NiIr5 (Pmmn) by r²SCAN → net magnetic moment μ 0.00 μB/atom
RbCrMo2O8 (P-3, trigonal) by r²SCAN+U → m(Cr) 2.38 μ_B
CoPt5 (Cmmm) by r²SCAN → crystal density 19.4 g/cm³
BiI3 (P-31m, trigonal) by r²SCAN+rVV10 → calculated bandgap energy 2.55 eV; vs measured: BiI3 (trigonal layered, R-3): band gap = 1.73 eV (bulk)